Simulation summary

Within HSE06 + SOC, CdS0.1875Se0.8125/InAs0.125P0.75Sb0.125 on GaSb(110) (remark: this method failed a lab check: barrier for electrons) is found to have a conduction-band edge of InAs0.125P0.75Sb0.125 above that of CdS0.1875Se0.8125 of -0.0799 eV.
a BaZrO3/BaSn0.25Ti0.75O3 heterostructure, pseudomorphic on LaInO3(001) was studied in a dielectric-dependent hybrid + SOC (remark: this method failed a lab check: barrier for electrons), where its conduction-band edge of BaSn0.25Ti0.75O3 above that of BaZrO3 equals -1.34 eV.
Within HSE06 + SOC, a GaSb/In0.3125Al0.6875As0.4375Sb0.5625 heterostructure, pseudomorphic on GaSb(001) is found to have a conduction-band edge of In0.3125Al0.6875As0.4375Sb0.5625 above that of GaSb of 0.209 eV, a valence-band edge of GaSb above that of In0.3125Al0.6875As0.4375Sb0.5625 of 0.479 eV, a theoretical E_g(GaSb) of 0.589 eV and a theoretical E_g(In0.3125Al0.6875As0.4375Sb0.5625) of 1.28 eV.
Within HSE06 + SOC, an InAsP (P content 31.25%)/GaAsSb (Sb content 75%) heterostructure, pseudomorphic on AlP0.0625Sb0.9375(110) is found to have a conduction-band edge of GaAs0.25Sb0.75 above that of InAs0.6875P0.3125 of 0.428 eV, a valence-band edge of InAs0.6875P0.3125 above that of GaAs0.25Sb0.75 of -0.613 eV, a theoretical E_g(InAs0.6875P0.3125) of 0.392 eV and a theoretical E_g(GaAs0.25Sb0.75) of 0.208 eV.
Within HSE06 + SOC, an InGaAs (In content 68.75%)/In0.6875Al0.125Ga0.1875As heterostructure, pseudomorphic on In0.75Al0.25P(001) is found to have a conduction-band edge of In0.6875Al0.125Ga0.1875As above that of In0.6875Ga0.3125As of 0.160 eV, a valence-band edge of In0.6875Ga0.3125As above that of In0.6875Al0.125Ga0.1875As of 0.0737 eV, a theoretical E_g(In0.6875Ga0.3125As) of 0.501 eV and a theoretical E_g(In0.6875Al0.125Ga0.1875As) of 0.735 eV.
a GeSn (Sn content 12.5%)/GeSn (Sn content 9.375%) heterostructure, pseudomorphic on Ge(001) was studied in HSE06 + SOC, where its conduction-band edge of Ge0.90625Sn0.09375 above that of Ge0.875Sn0.125 equals 0.0198 eV, its valence-band edge of Ge0.875Sn0.125 above that of Ge0.90625Sn0.09375 equals 0.0559 eV and its theoretical E_g(Ge0.90625Sn0.09375) equals 0.459 eV.
Within HSE06 + SOC, a Si/SiGe (Ge content 68.75%) heterostructure, pseudomorphic on Si0.5Ge0.5(001) is found to have a conduction-band edge of Si0.3125Ge0.6875 above that of Si of 0.557 eV, a valence-band edge of Si above that of Si0.3125Ge0.6875 of -0.458 eV, a theoretical E_g(Si) of 0.793 eV and a theoretical E_g(Si0.3125Ge0.6875) of 0.892 eV.
Within HSE06 + SOC, In0.1875Al0.1875Ga0.625As/AlAs0.8125P0.1875 on GaAs(001) is found to have a conduction-band edge of AlAs0.8125P0.1875 above that of In0.1875Al0.1875Ga0.625As of 0.00562 eV, a valence-band edge of In0.1875Al0.1875Ga0.625As above that of AlAs0.8125P0.1875 of 0.618 eV, a theoretical E_g(In0.1875Al0.1875Ga0.625As) of 1.34 eV and a theoretical E_g(AlAs0.8125P0.1875) of 1.96 eV.
Within HSE06 + SOC, a CdSTe (Te content 68.75%)/AlSb heterostructure, pseudomorphic on AlSb(110) (remark: this method failed a lab check: barrier for electrons) is found to have a conduction-band edge of AlSb above that of CdS0.3125Te0.6875 of 0.936 eV.
β-Ga2O3/β-Al0.25In0.25Ga1.5O3 on β-Al0.5Ga1.5O3(010) was studied in a dielectric-dependent hybrid + SOC, where its conduction-band edge of β-Al0.25In0.25Ga1.5O3 above that of β-Ga2O3 equals -0.0284 eV, its theoretical E_g(β-Ga2O3) equals 5.16 eV and its theoretical E_g(β-Al0.25In0.25Ga1.5O3) equals 5.06 eV.
Within a dielectric-dependent hybrid + SOC, a PbSnO3/SrSnO3 heterostructure, pseudomorphic on Y0.5Bi0.5ScO3(001) (remark: this method failed a lab check: barrier for electrons) is found to have a conduction-band edge of SrSnO3 above that of PbSnO3 of 0.204 eV.
Within HSE06 + SOC, Zn0.75Mg0.25Te/ZnTe on ZnSe0.0625Te0.9375(001) is found to have a conduction-band edge of ZnTe above that of Zn0.75Mg0.25Te of 0.0163 eV, a valence-band edge of Zn0.75Mg0.25Te above that of ZnTe of -0.171 eV, a theoretical E_g(Zn0.75Mg0.25Te) of 2.15 eV and a theoretical E_g(ZnTe) of 1.99 eV.
Within HSE06 + SOC, a SiGe (Ge content 25%)/SiGe (Ge content 46.875%) heterostructure, pseudomorphic on Si(001) is found to have a conduction-band edge of Si0.53125Ge0.46875 above that of Si0.75Ge0.25 of 0.0877 eV, a valence-band edge of Si0.75Ge0.25 above that of Si0.53125Ge0.46875 of -0.224 eV, a theoretical E_g(Si0.75Ge0.25) of 0.935 eV and a theoretical E_g(Si0.53125Ge0.46875) of 0.799 eV.
In0.75Al0.25As0.3125P0.125Sb0.5625/Hg0.3125Cd0.4375Mg0.25Te on MgSe0.1875Te0.8125(110) was studied in HSE06 + SOC (remark: this method failed a lab check: barrier for electrons), where its conduction-band edge of Hg0.3125Cd0.4375Mg0.25Te above that of In0.75Al0.25As0.3125P0.125Sb0.5625 equals 0.495 eV.
a GaN/In0.1875Al0.125Ga0.6875N heterostructure, pseudomorphic on GaN(10−10) was studied in HSE06 + SOC, where its conduction-band edge of In0.1875Al0.125Ga0.6875N above that of GaN equals -0.322 eV, its theoretical E_g(GaN) equals 3.22 eV and its theoretical E_g(In0.1875Al0.125Ga0.6875N) equals 2.79 eV.
an InAsP (P content 81.25%)/InGaAs (In content 81.25%) heterostructure, pseudomorphic on InP(001) was studied in HSE06 + SOC, where its conduction-band edge of In0.8125Ga0.1875As above that of InAs0.1875P0.8125 equals -0.340 eV, its valence-band edge of InAs0.1875P0.8125 above that of In0.8125Ga0.1875As equals -0.405 eV, its theoretical E_g(InAs0.1875P0.8125) equals 1.17 eV and its theoretical E_g(In0.8125Ga0.1875As) equals 0.421 eV.
a GaAs/Al0.25Ga0.75As0.0625P0.9375 heterostructure, pseudomorphic on GaAs(001) was studied in HSE06 + SOC, where its conduction-band edge of Al0.25Ga0.75As0.0625P0.9375 above that of GaAs equals -0.00510 eV, its valence-band edge of GaAs above that of Al0.25Ga0.75As0.0625P0.9375 equals 0.405 eV, its theoretical E_g(GaAs) equals 1.30 eV and its theoretical E_g(Al0.25Ga0.75As0.0625P0.9375) equals 1.70 eV.
a Zn0.5Mg0.5S0.4375Se0.1875Te0.375/ZnSe heterostructure, pseudomorphic on ZnSe(110) was studied in HSE06 + SOC, where its conduction-band edge of ZnSe above that of Zn0.5Mg0.5S0.4375Se0.1875Te0.375 equals -0.356 eV, its valence-band edge of Zn0.5Mg0.5S0.4375Se0.1875Te0.375 above that of ZnSe equals 0.231 eV, its theoretical E_g(Zn0.5Mg0.5S0.4375Se0.1875Te0.375) equals 2.45 eV and its theoretical E_g(ZnSe) equals 2.32 eV.
an InAlSb (In content 6.25%)/AlGaSb (Al content 37.5%) heterostructure, pseudomorphic on In0.0625Al0.9375Sb(001) was studied in HSE06 + SOC, where its conduction-band edge of Al0.375Ga0.625Sb above that of In0.0625Al0.9375Sb equals -0.300 eV, its valence-band edge of In0.0625Al0.9375Sb above that of Al0.375Ga0.625Sb equals -0.295 eV, its theoretical E_g(In0.0625Al0.9375Sb) equals 1.52 eV and its theoretical E_g(Al0.375Ga0.625Sb) equals 0.922 eV.
a CaZrO3/Ca0.5Pb0.5SnO3 heterostructure, pseudomorphic on SrTiO3(001) was studied in a dielectric-dependent hybrid + SOC (remark: this method failed a lab check: barrier for electrons), where its conduction-band edge of Ca0.5Pb0.5SnO3 above that of CaZrO3 equals -1.55 eV.
Within HSE06 + SOC, an InGaP (In content 50%)/In0.125Al0.4375Ga0.4375P heterostructure, pseudomorphic on GaAs(001) is found to have a conduction-band edge of In0.125Al0.4375Ga0.4375P above that of In0.5Ga0.5P of -0.157 eV, a valence-band edge of In0.5Ga0.5P above that of In0.125Al0.4375Ga0.4375P of 0.106 eV, a theoretical E_g(In0.5Ga0.5P) of 1.94 eV and a theoretical E_g(In0.125Al0.4375Ga0.4375P) of 1.89 eV.
Within HSE06 + SOC, a SiGe (Ge content 62.5%)/Ge heterostructure, pseudomorphic on Ge(001) is found to have a conduction-band edge of Ge above that of Si0.375Ge0.625 of 0.216 eV, a valence-band edge of Si0.375Ge0.625 above that of Ge of -0.220 eV, a theoretical E_g(Si0.375Ge0.625) of 0.719 eV and a theoretical E_g(Ge) of 0.716 eV.
a GaSb/InAlAs (In content 68.75%) heterostructure, pseudomorphic on GaSb(001) was studied in HSE06 + SOC, where its conduction-band edge of In0.6875Al0.3125As above that of GaSb equals -0.494 eV, its valence-band edge of GaSb above that of In0.6875Al0.3125As equals 0.609 eV, its theoretical E_g(GaSb) equals 0.589 eV and its theoretical E_g(In0.6875Al0.3125As) equals 0.704 eV.
Within HSE06 + SOC, Ge0.875Sn0.125/Si0.46875Ge0.4375Sn0.09375 on Ge0.9Sn0.1(001) is found to have a conduction-band edge of Si0.46875Ge0.4375Sn0.09375 above that of Ge0.875Sn0.125 of -0.000457 eV, a valence-band edge of Ge0.875Sn0.125 above that of Si0.46875Ge0.4375Sn0.09375 of 0.277 eV, a theoretical E_g(Ge0.875Sn0.125) of 0.280 eV and a theoretical E_g(Si0.46875Ge0.4375Sn0.09375) of 0.557 eV.
Within HSE06 + SOC, an InP/InAlP (In content 87.5%) heterostructure, pseudomorphic on AlP0.4375Sb0.5625(001) is found to have a conduction-band edge of In0.875Al0.125P above that of InP of 0.169 eV, a valence-band edge of InP above that of In0.875Al0.125P of 0.0623 eV, a theoretical E_g(InP) of 1.39 eV and a theoretical E_g(In0.875Al0.125P) of 1.62 eV.
Within HSE06 + SOC, In0.1875Al0.0625Ga0.75As/In0.375Ga0.625As0.375P0.625 on GaAs(001) is found to have a conduction-band edge of In0.375Ga0.625As0.375P0.625 above that of In0.1875Al0.0625Ga0.75As of 0.157 eV, a valence-band edge of In0.1875Al0.0625Ga0.75As above that of In0.375Ga0.625As0.375P0.625 of 0.281 eV, a theoretical E_g(In0.1875Al0.0625Ga0.75As) of 1.12 eV and a theoretical E_g(In0.375Ga0.625As0.375P0.625) of 1.56 eV.
Si/Si0.1875Ge0.8125 on Si0.5Ge0.5(001) was studied in HSE06 + SOC, where its conduction-band edge of Si0.1875Ge0.8125 above that of Si equals 0.610 eV, its valence-band edge of Si above that of Si0.1875Ge0.8125 equals -0.590 eV, its theoretical E_g(Si) equals 0.793 eV and its theoretical E_g(Si0.1875Ge0.8125) equals 0.812 eV.
Within HSE06 + SOC, an In0.1875Al0.625Ga0.1875As/Al0.6875Ga0.3125As0.8125Sb0.1875 heterostructure, pseudomorphic on GaAs(001) is found to have a conduction-band edge of Al0.6875Ga0.3125As0.8125Sb0.1875 above that of In0.1875Al0.625Ga0.1875As of -0.0683 eV, a valence-band edge of In0.1875Al0.625Ga0.1875As above that of Al0.6875Ga0.3125As0.8125Sb0.1875 of -0.246 eV, a theoretical E_g(In0.1875Al0.625Ga0.1875As) of 1.83 eV and a theoretical E_g(Al0.6875Ga0.3125As0.8125Sb0.1875) of 1.52 eV.
an AlGaAs (Al content 87.5%)/AlAs heterostructure, pseudomorphic on AlAs(110) was studied in HSE06 + SOC, where its conduction-band edge of AlAs above that of Al0.875Ga0.125As equals -0.0676 eV, its valence-band edge of Al0.875Ga0.125As above that of AlAs equals 0.0764 eV, its theoretical E_g(Al0.875Ga0.125As) equals 1.98 eV and its theoretical E_g(AlAs) equals 1.99 eV.
Within a dielectric-dependent hybrid + SOC, a β-AlGaO3/β-Ga2O3 heterostructure, pseudomorphic on β-Ga2O3(001) is found to have a conduction-band edge of β-Ga2O3 above that of β-AlGaO3 of -0.863 eV, a theoretical E_g(β-AlGaO3) of 6.04 eV and a theoretical E_g(β-Ga2O3) of 5.04 eV.
Within HSE06 + SOC, an InGaP (In content 50%)/In0.375Al0.625As0.8125P0.1875 heterostructure, pseudomorphic on GaAs(001) is found to have a conduction-band edge of In0.375Al0.625As0.8125P0.1875 above that of In0.5Ga0.5P of 0.0370 eV, a valence-band edge of In0.5Ga0.5P above that of In0.375Al0.625As0.8125P0.1875 of -0.177 eV, a theoretical E_g(In0.5Ga0.5P) of 1.94 eV and a theoretical E_g(In0.375Al0.625As0.8125P0.1875) of 1.80 eV.
Within HSE06 + SOC, GaSb/In0.625Al0.375As on GaSb(001) is found to have a conduction-band edge of In0.625Al0.375As above that of GaSb of -0.419 eV, a valence-band edge of GaSb above that of In0.625Al0.375As of 0.628 eV, a theoretical E_g(GaSb) of 0.589 eV and a theoretical E_g(In0.625Al0.375As) of 0.798 eV.